Simulation summary

Q: What does rev-vdW-DF2 give for the band of the bend of OH bonded to Hf and Zr (mixed with the Zr-O stretch of OH bonded to Hf and Zr; the 3rd highest in wavenumber of 3 such; one mode per cell) at the reacting site after the step Zr-O-H* + HfCl4 → Zr-O-HfCl3* + HCl (earlier: ZrCl4 binds at O-H and loses Cl as HCl, then H2O replaces the grafted group's Cl with OH, releasing HCl (three times)) on α-cristobalite SiO2(101) with 4.9 single silanols per nm² (1.6 nm² cell) (remark: not checked against measurements; the product may have lower forms)?
A: The out-of-plane IR intensity per cell is 81 km/mol.

Task: estimate the rev-vdW-DF2 result for the band of the O-H stretch of hydrogen-bonded OH bonded to two Hf (one mode per cell) at the reacting site before the step OH* + MeSO3H → O3SMe* + H2O on (-111) facet of monoclinic HfO2 hydroxylated to 2.3 terminal and 2.3 bridging OH sites per nm² (1.3 nm² cell) (remark: not checked against measurements).
Answer: out-of-plane IR intensity per cell 38 km/mol

Task: estimate the rev-vdW-DF2 result for the band of the bend of GeH bonded to three Si (2 modes per cell) at the reacting site after the step SiH2Cl2(g) → SiHCl2* + H* (at neighbouring atoms of two dimers in one row (bare Ge and bare Ge)) on bare Si(001)-2×1 (2.4 nm² cell) (remark: not checked against measurements; the product may have lower forms).
Answer: out-of-plane IR intensity per cell 0.0 km/mol

Task: estimate the r2SCAN+rVV10 result for the band of the symmetric C-H stretch of CH2 bonded to two C (one mode per cell) at the reacting site after the step N-H* + Ru(EtCp)(dmpd) → N-Ru(EtCp)* + Hdmpd (dmpd = 2,4-dimethylpentadienyl) on β-Si3N4(0001) (NH2: 6.0 nm⁻², NH: 6.0 nm⁻²) (1.5 nm² cell) (remark: not checked against measurements; the product may have lower forms).
Answer: out-of-plane IR intensity per cell 19 km/mol

Task: estimate the DFT-PBEsol result for the band of the rock of CH3 bonded to N (the 3rd highest in wavenumber of 4 such; one mode per cell) at the reacting site after the step SiMe3(NMe2) → SiMe3* + NMe2* on adsorbate-free Ge(100) with tilted dimers in a p(2×2) arrangement (1.3 nm² cell) (remark: not checked against measurements; the product may have lower forms).
Answer: out-of-plane IR intensity per cell 0.0 km/mol

Q: What does DFT-PBEsol give for the band of the antisymmetric Mo-F stretch of F bonded to Mo and Rh (the higher in wavenumber of 2 such; one mode per cell) at the reacting site after the step MoF6 → MoF5* + F* on clean Rh(111) surface (1.0 nm² cell) (remark: not checked against measurements; the product may have lower forms)?
A: The out-of-plane IR intensity per cell is 0.0 km/mol.

Task: estimate the r2SCAN+rVV10 result for the band of the C-H stretch of CH3 bonded to N (mixed with the antisymmetric C-H stretch of CH3 bonded to N; the 2nd highest in wavenumber of 4 such; 2 modes per cell) at the reacting site after the step Hf(NMe2)4 → Hf(NMe2)3* + NMe2* on ruthenium(0001) carrying a quarter monolayer of oxygen in hcp hollows, (2×2) (1.0 nm² cell) (remark: not checked against measurements; the product may have lower forms).
Answer: out-of-plane IR intensity per cell 59 km/mol